Calculated properties

With r2SCAN, we obtain for SrRu3O12 (#161) a number of electrons in occupied 4d states per Ru atom of 5.1, a DOS-weighted average of E − E_F over occupied Ru 4d states of -7.17 eV, a number of electrons in occupied 2p states per O atom of 4.6 and a DOS-weighted average of E − E_F over occupied O 2p states of -4.28 eV.
Calculations on C9H16N3O2P (#4) with r²SCAN+rVV10 yield a number of electrons in occupied 2p states per O atom of 4.7, an occupied O 2p band center relative to the valence band maximum of -3.26 eV, a number of electrons in occupied 2p states per N atom of 3.2 and an occupied N 2p band center relative to the valence band maximum of -4.66 eV.